Simulation summary

Within r2SCAN+rVV10, Mn2LiNaO4 (No. 12) is found to have a ΔE_f of -2.16 eV atom⁻¹.